Compound  System  Method  Remark  Ruthenium 3d5/2 core-electron binding energy shift (ΔCEBE) from the same level in the substrate [eV]
bare RuAl(110)  surface Ru atom (bonded to 6 Al and 4 Ru, and to I of the adsorbate; 0.1 Å above the adsorbate-free surface's top heavy atom; one of 2 alike) beside intact adsorbed SiH2I2, coverage 1.00 per nm²  RPBE ΔSCF on r2SCAN+rVV10 geometries  its lab check passed, but had no case like this; at best metastable, as a reacted form is lower  0.10